At the DFT-PBEsol level, the (100) facet of Ca4AsSbO (space group I4mm) (slab thickness = 4.6 Å) shows a mean distance to the nearest neighbour of 2.518 Å, a distance between the film's outermost nuclei of 4.036 Å and a shortest distance between two atoms of 2.204 Å.
According to DFT-PBEsol, the (10-10) facet of Mg6SeTe5 (space group P-3m1) (slab thickness = 7.1 Å) has a mean distance to the nearest neighbour of 2.660 Å, a distance between the film's outermost nuclei of 6.091 Å and a shortest distance between two atoms of 2.456 Å.